formula & symmetry & system & functional & temperature coefficient of the phonon-limited resistivity at 300 K (r2SCAN, with any spin-orbit correction) [% per K] \\
\hline
Sc2SnTe & R-3m & - & Ziman's formula (on r²SCAN's electron-phonon coupling, with PBEsol's spin-orbit correction) & 0.368 \\
TaNb & Cmmm & - & Ziman's formula (on r²SCAN's electron-phonon coupling, with PBEsol's spin-orbit correction) & 0.352 \\
WRu4Ga3 & R-3m & - & Ziman's formula (on r²SCAN's electron-phonon coupling, with PBEsol's spin-orbit correction) & 0.365 \\
LuNbC2 & R-3m & - & Ziman's formula (on r²SCAN's electron-phonon coupling, with PBEsol's spin-orbit correction) & 0.434 \\
Ba2PtGe3 & Fmmm & - & Ziman's formula (on r²SCAN's electron-phonon coupling, with PBEsol's spin-orbit correction) & 0.348 \\
Sn2Se3 & P-3m1 & - & Ziman's formula (on r²SCAN's electron-phonon coupling, with PBEsol's spin-orbit correction) & 0.342 \\
Th2Tl & I4/mcm & - & Ziman's formula (on r²SCAN's electron-phonon coupling, with PBEsol's spin-orbit correction) & 0.339 \\
Li2AuGa & F-43m & - & Ziman's formula (on r²SCAN's electron-phonon coupling, with PBEsol's spin-orbit correction) & 0.366 \\
W2CuAl5 & P4/mmm & - & Ziman's formula (on r²SCAN's electron-phonon coupling, with PBEsol's spin-orbit correction) & 0.383 \\
PtSi2 & Pnnm & - & Ziman's formula (on r²SCAN's electron-phonon coupling, with PBEsol's spin-orbit correction) & 0.383 \\
Cs3Au7 & Cmmm & - & Ziman's formula (on r²SCAN's electron-phonon coupling, with PBEsol's spin-orbit correction) & 0.337 \\
Sc5TeSe5 & C2/m & - & Ziman's formula (on r²SCAN's electron-phonon coupling, with PBEsol's spin-orbit correction) & 0.363 \\
Hf2N & Pnnm & - & Ziman's formula (on r²SCAN's electron-phonon coupling, with PBEsol's spin-orbit correction) & 0.405 \\
In4As3Te & I-42m & - & Ziman's formula (on r²SCAN's electron-phonon coupling, with PBEsol's spin-orbit correction) & 0.345 \\
Sr4Pd3Hg & Pmm2 & - & Ziman's formula (on r²SCAN's electron-phonon coupling, with PBEsol's spin-orbit correction) & 0.341 \\
BaHg & Pm-3m & - & Ziman's formula (on r²SCAN's electron-phonon coupling, with PBEsol's spin-orbit correction) & 0.337 \\
YHfZr2N4 & R3m & - & Ziman's formula (on r²SCAN's electron-phonon coupling, with PBEsol's spin-orbit correction) & 0.431 \\
ZrSiPo & P4/nmm & spin-orbit: if heavy & Ziman's formula (on r²SCAN's electron-phonon coupling, with PBEsol's spin-orbit correction) & 0.380 \\
Zr3PbN & Cmcm & - & Ziman's formula (on r²SCAN's electron-phonon coupling, with PBEsol's spin-orbit correction) & 0.368 \\
RhAuBi2 & P-3m1 & - & Ziman's formula (on r²SCAN's electron-phonon coupling, with PBEsol's spin-orbit correction) & 0.342 \\
Ta3Mo5 & P4/mmm & spin-orbit: if heavy & Ziman's formula (on r²SCAN's electron-phonon coupling, with PBEsol's spin-orbit correction) & 0.375 \\
ZrPt8 & I4/mmm & - & Ziman's formula (on r²SCAN's electron-phonon coupling, with PBEsol's spin-orbit correction) & 0.348 \\
PtPb2 & I4/mcm & - & Ziman's formula (on r²SCAN's electron-phonon coupling, with PBEsol's spin-orbit correction) & 0.336 \\
ScHf3 & P63/mmc & - & Ziman's formula (on r²SCAN's electron-phonon coupling, with PBEsol's spin-orbit correction) & 0.351 \\